Simulation summary

O vacancy plus added H and F near the interface between amorphous HfO₂ and the amorphous InGaZnO₄ beneath it, 5.7 angstroms inside the HfO₂ (amorphous) from interface 1 by DFT-HSE06 (remark: one site in one model; a lower structure may be missing; not checked against measurements) -> H + F binding energy vs. free atoms, positive when bound, at fixed charge state +2 7.66 eV, E_bind (free H and F atom reference, >0 = bound), EF = E_VBM of amorphous InGaZnO₄ 7.66 eV, binding energy vs. free H + free F atoms (bound if > 0), Fermi energy at the centre of the a-InGaZnO₄ gap 7.66 eV, binding energy vs. free H + free F atoms (bound if > 0), Fermi energy at the conduction-band minimum of a-InGaZnO₄ 7.66 eV
O vacancy plus added H and F near the interface between amorphous HfO₂ and the amorphous SiO₂ beneath it, 0.3 angstroms inside the HfO₂ (amorphous) from interface 1 by DFT-HSE06 (remark: one site in one model; a lower structure may be missing; not checked against measurements) -> H + F binding energy vs. free atoms, positive when bound, at fixed charge state +2 7.61 eV, E_bind (free H and F atom reference, >0 = bound), EF = E_VBM of amorphous HfO₂ 7.61 eV, binding energy vs. free H + free F atoms (bound if > 0), Fermi energy at the centre of the a-HfO₂ gap 7.61 eV